First-principles data

With r2SCAN meta-GGA, we obtain for a Si dangling bond (backed by three Si, a centre of the Pb family) with B in place of the Si near the interface of SiO2 on Si0.75Ge0.25(110) strained to Si (0.8 Å into the Si0.75Ge0.25 from interface 2) (remark: one site in one model; not checked against measurements) a passivation reaction energy (negative if exothermic) exchanging atoms with α-rhombohedral B and Si (Fermi level at mid-gap of Si0.75Ge0.25) of 0.11 eV.